Ba₂SrWO₆ (space group C2/m), oxygen-site vacancy (V_{O}), site 8j at 0.04 0.27 0.32 / r2SCAN with HSE06 band edges (remark: further charges may be stable) / free-to-bound emission linewidth at room temperature (hole capture in charge state +1): 0.66 eV